DFT results

twin boundary on the (41-53) plane of WC-type TaN by PBEsol + Landauer transport (remark: the same calculation in r2SCAN missed its lab check on pure metals' clean boundaries; a lower structure may exist; sensitive to the cell, as the crystal has few channels) -> specific resistance (resistance × area) 32.6 fΩ m², electron reflection coefficient R (mean) 58.2 %, conductance per area from the Landauer formula 0.01785 ×10¹⁵ S/m²